Computed values

formula; symmetry; system; method; remark; result
Ti₃PtO; I4/mcm, no. 140; neutral V_Ti defect (14-fold site), 40-atom cell, chemical potentials of the pure elements; r²SCAN-L; doubtful: it includes the strain energy of another functional's geometry; formation energy 0.81 eV
LaZn₃Si; I4mm, no. 107; neutral Zn_Si defect, periodic cell with 25 atoms; HSE; -; DOS near E_F (about ±0.4 eV) 0.295 states/eV per atom
scheelite-type BaWO₄; I4₁/a, no. 88; (001)-oriented surface, 9.4 Å thick layer; LDA; -; conduction band minimum below the vacuum level 2.81 eV
BaInSb; Pnma, no. 62; (001)-oriented surface, 9.9 Å thick layer; HSE; -; work function φ 3.29 eV
BiInMn₂O₆; R3, no. 146; Sb_Bi defect, 1 of 4 replaced; r²SCAN-L; -; "total spin magnetic moment of the cell 34 μB; maximum local spin moment 4.397 μB"
KGa3; F222; neutral K vacancy (19-fold site), 24-atom cell, K-rich; PET-OMat-S+D3(BJ) (machine-learned potential); -; formation energy 1.04 eV
SrRhGe3; I4mm; (100) surface, 6.6 Å film; r²SCAN; -; "mean nearest-neighbour distance 2.611 angstrom; film thickness t from the outermost nuclear positions 4.506 angstrom; shortest nearest-neighbor distance 2.390 angstrom"
AuCu₅Sn₆; R-3, no. 148; (11-20)-oriented surface, 7.2 Å thick layer; r²SCAN; -; work function φ 4.35 eV